formula  space group  case  method  remark  log10 of the phosphorus solubility (atoms per host atom) at 100 °C  log10 of the phosphorus solubility (atoms per host atom) at 400 °C  log10 of the phosphorus solubility (atoms per host atom) at 800 °C
cubic AlRh  Pm3̄m, cubic  P in an interstitial position (Pᵢ), under 1 bar each of PH3 and H2, if no compound forms  DFT (r2SCAN)  not checked against measurements; the small cell strains the interstitial, raising its energy  -77.4  -42.4  -26.0
tetragonal MoSi₂  I4/mmm, tetragonal  P in an interstitial position (Pᵢ), under 1 bar each of PH3 and H2, if no compound forms  RPBE on rescaled r2SCAN geometries  not checked against measurements  -73.0  -40.1  -24.6
tetragonal Al₃Nb  I4/mmm, tetragonal  P in an interstitial position (Pᵢ), under 1 bar each of PH3 and H2, if no compound forms  r2SCAN+rVV10 on rescaled r2SCAN geometries  not checked against measurements  -52.2  -28.5  -17.4